formula; space group; system; functional; WF [eV]
Fe2PtSi; F-43m; (110) surface; r²SCAN; 4.82
Ni2V3Si; Fd-3m; (111) surface plane; r²SCAN; 4.82